SiC<sub>4</sub> (R3m, No. 160), (0001) biaxial strain, ε = -1% by GGA-PBE -> strain component in the direction normal to (0001) 0.192 %